DFT results

With PBEsol, we obtain for ZnZrF$_{6}$ (zinc hexafluorozirconate) (P$\bar{3}$1c) (lattice parameters set to ZnTiF$_{6}$ values) an avg. NN distance r$_{NN}$ of 2.001 Å and a ⟨d$_{NN}$⟩ (Zr site, 6-fold coordination) of 2.002 Å.

With PBEsol, we obtain for In$_{5}$CuYb (P4/mmm) a volume per atom of 22.4 Å³/atom.